DFT results

| Crystal | Space group | Case | Method | Change in cell volume induced by one extra sodium atom [Å³] | Change in total magnetic moment of the cell on adding one Na atom [μ_B] |
|---|---|---|---|---|---|
| Zn2Sn2Sb3P | C2, monoclinic | Na_i | r2SCAN+rVV10 | 24.3 | 0.00 |
| Mg4Te3S | Pmm2, orthorhombic | Na_i | r2SCAN+rVV10 | 12.1 | 0.00 |
| MgCdTe2 | P-4m2, tetragonal | Na_i | r2SCAN+rVV10 | 22.7 | 0.00 |
| Mg2Sn2As3P | C2 | interstitial Na | r2SCAN+rVV10 | 21.8 | 0.00 |
| cubic magnesium germanide | - | Na_i | r²SCAN | 11.0 | 0.00 |
| In4As3P | P-43m | interstitial Na | r2SCAN+rVV10 | 21.2 | 0.00 |
| Ca2Zr3O8 | C2/m, monoclinic | Na_i | r²SCAN | 6.3 | 0.00 |